DFT results

Crystal; Symmetry; Case; experimental value; Method; Remark; Result
Mg2SSe; R-3m; -; -; HSE; -; computed VBM–CBM gap 2.88 eV
orthorhombic RhIr2W; Cmcm; -; -; GGA-PBEsol; -; "electronic density of states near the Fermi level (within about 0.4 eV) 0.618 states/eV per atom; shear modulus (VRH average) 194.6 GPa; aggregate Young's modulus Y (VRH) 495.7 GPa; ω_max(Γ) of the simulation cell 227.9 1/cm; formation energy referenced to the P63/mmc phases of WIr3 and WRh3 -6.759 meV/atom; polycrystalline Poisson's ratio ν (Hill average) 0.274"
monoclinic Y4AsP2Se; P2/m; -; -; BEEF-vdW; -; "electronic density of states near the Fermi level (within about 0.2 eV) 0.227 states/eV per atom; shear modulus (VRH average) 56.40 GPa; aggregate Young's modulus Y (VRH) 137.4 GPa; polycrystalline Poisson's ratio ν (Hill average) 0.218; longitudinal sound speed in the polycrystalline material 5.587 km/s; S-wave velocity of the polycrystalline material 3.353 km/s"
InS; R3m; -2.4% biaxial strain in the (0001) plane; -; r2SCAN+D3(BJ); -; ε⊥ (normal to the (0001) plane) 1.739 %
monoclinic Zn2PbCs2Se4; C2/m; -; -; GGA-PBEsol; -; average distance from the Se site to its first coordination shell 2.508 Å
Zr2AuCd; P4mm; -; -; SevenNet-0 (machine-learned potential); without LO-TO splitting; top zone-centre optical mode 163 1/cm
orthorhombic Al2AsSbO8; Cmmm; -; -; r²SCAN; -; E_f -2.23 eV atom⁻¹
rhombohedral SrBaTe2; R-3m; -1.5% uniaxial deformation along [11-20]; -; RS-DDH; -; computed smallest direct gap 3.239 eV
triclinic Sn3Se3S2Te; P1; -; -; DFT-LDA; -; hole effective mass (harmonic mean over directions) 0.669 m_e
ScTiInAl; I4/mmm; on the lattice of ZrScInAl; -; GGA-PBEsol; -; lowest Γ-point phonon frequency excluding acoustic modes (imaginary reported as negative) 97.51 1/cm
tetragonal CuZrGe2; P4/nmm; -; -; BLYP; -; electronic density of states near the Fermi level (within about 0.2 eV) 0.455 states/eV per atom
KNaAu2Se2; Amm2; -; -; HSE; -; "S-wave velocity of the polycrystalline material 0.939 km/s; elastic-constant Debye temperature TD 100.6 K"
rhombohedral thallium bismuth sulfide; R3m; -; TlBiS2 (R-3m): band gap = 0.4 eV; r²SCAN; -; computed smallest direct gap 0.942 eV
monoclinic MoNa2O2Se2; C2/c; -; -; HISS; doubtful: it relaxed to a cell whose proportions differ from the given one's by over 8%; lowest Γ-point phonon frequency excluding acoustic modes (imaginary reported as negative) 37.02 1/cm
rhombohedral In2ZnSiO6; R-3; -; -; PET-OMat-S+D3(BJ) (machine-learned potential); without LO-TO splitting; top zone-centre optical mode 709 1/cm
tetragonal SiGe13; I-4m2; -; -; HSE; -; average electron effective mass 0.14 m_e